Simulation summary

r2SCAN on r2SCAN+rVV10 geometries gives a freestanding (001)-oriented monoclinic Hf₀.₅Zr₀.₅O₂ (P21/c) thin film with a thickness of 6 cation layers (Hf and Zr in alternate planes, 2×1 cell, bare, doped with 1 Ce for Hf per 53 Å² cell, dopants in the outermost cation layer at the face with the lower vacuum level before doping) (remark: not checked against measurements) a solution energy per Ce, taking up fluorite CeO₂ and giving off monoclinic HfO₂ of -0.356 eV per Ce and a doping-induced change in the vacuum-level step (face with the higher undoped vacuum level minus face with the lower) of 0.63 eV.